Simulation summary

θ-Al₂O₃ (C2/m), (Mg_Al–Hᵢ) defect complex, charge -1, spin 1/2, on the Al site with 6 O at a mean 1.93 Å, about C1 symmetry, nucleus: O with 3 Al at 1.77 to 1.87 Å, 2.26 Å from the atom with the most spin / r2SCAN on HSE06 geometries (remark: this charge is never the stable one) / quadrupole coupling eQVzz/h of ¹⁷O: 2.89 MHz / net spin on the atom (in its Voronoi cell): 0.032 electrons